Simulation summary

MoTa2W (space group Fm-3m, cubic) by r2SCAN => mean density of states in a window of roughly ±0.2 eV centred on EF 0.714 states/eV per atom, avg. Fermi velocity vF 6.775 10⁵ m/s
Mo3N2Zr (space group Amm2, orthorhombic) by mBEEF => mean density of states in a window of roughly ±0.2 eV centred on EF 0.565 states/eV per atom